{"compound": "Hf₄S₄SeTe₃", "space_group": "P3m1, no. 156", "system": "Y_Hf (next to 3 S and 3 Se), substitution level 1/12", "method": "PET-MAD-S 1.6 (machine-learned potential)", "remark": "doubtful: it includes the strain energy of another functional's geometry", "substitution energy [eV]": -0.43}